We ran r2SCAN meta-GGA on CoRu3 (P-6m2, No. 187) and found that its shear modulus of elasticity is 163 GPa and its tensile modulus is 411 GPa.